When a neutral vacant Au site (Va_{Au}) (next to 2 Au, 6 Ni and 4 Sn) in Ni3Au2CuSn2 (space group #6) (32 atoms per supercell) is calculated with DFT (PBEsol), the average DOS within approximately ±0.4 eV of the Fermi level is 0.593 states/eV per atom.